When barium zinc oxysulfide (BaZnOS) (space group P6₃mc, no. 186) (bands: hse06, direction: fastest, kelvin: 300, field: 100, length: 50, deformation: 0.77) is calculated with ensemble Monte Carlo (on r²SCAN's valleys corrected by HSE06, with an input set by hand) (remark: with an input chosen by hand), the maximum of the electron velocity–field curve is 1.79 10⁷ cm/s, the E-field to attain 90% of max. electron velocity is 170 kV/cm, the field Ep at the maximum of the electron velocity-field characteristic is 220 kV/cm, the relative decrease in electron velocity between the peak-velocity field and twice that field is 32 %, the drift velocity of electrons in an electric field of 100 kV/cm is 1.12 10⁷ cm/s and the average electron energy at 100 kV/cm is 0.064 eV.
When AsGe₂In₄Mg₂P₇ (space group Cm, no. 8) (bands: hse06, direction: fastest, kelvin: 300, field: 100, length: 50) is calculated with ensemble Monte Carlo (on r²SCAN's valleys corrected by HSE06), the maximum of the electron velocity–field curve is 1.68 10⁷ cm/s, the E-field to attain 90% of max. electron velocity is 10 kV/cm, the field Ep at the maximum of the electron velocity-field characteristic is 15 kV/cm, the relative decrease in electron velocity between the peak-velocity field and twice that field is 27 %, the drift velocity of electrons in an electric field of 100 kV/cm is 0.77 10⁷ cm/s and the average electron energy at 100 kV/cm is 0.389 eV.